DFT results

## trigonal ordered Si$_{0.5}$Ge$_{0.5}$ (P$\bar{3}$m1)
DFT (PBEsol) results
bulk modulus: 81 GPa

## rhombohedral MgGeN$_2$ (R$\bar{3}$m)
PBE+D3(BJ) results
lowest optical phonon at the zone centre (negative if imaginary): 223.9 cm⁻¹